Simulation summary

Q: What does DFT (r2SCAN) give for tetragonal Ga₂Mn [P4/mmm, no. 123]?
A: The volume is 16.3 Å³/atom.

Task: estimate the DFT (r2SCAN) result for CaNiSn3 [I4mm].
Answer: volume 23.7 Å³/atom

Task: estimate the DFT (r2SCAN) result for La2Ni3Zn2 [C2/m].
Answer: volume 19.9 Å³/atom

Q: What does DFT (r2SCAN) give for orthorhombic AlAuTa₂ [Pmmm, no. 47]?
A: The volume is 16.9 Å³/atom.